PBEsol+SOC run on orthorhombic VMnIrNi (space group Pmmm), -1% uniaxial strain along [100] (remark: doubtful) finished: density of states within about 0.2 eV of the Fermi level = 0.941 states/eV per atom, largest spin moment on one atom = 2.439 μB, largest orbital moment on one atom, in size = 0.033 μB
GGA-PBEsol run on trigonal TlCdRhCl6 (space group P312) (remark: without LO-TO splitting) finished: highest zone-center phonon frequency = 322 cm-1